- BiAg2SrSb in P4/nmm: r2SCAN+rVV10 ΔH_f -0.5 eV atom⁻¹
- Bi2MgO6 in P42/mnm: r2SCAN+rVV10 ΔH_f -1.5 eV atom⁻¹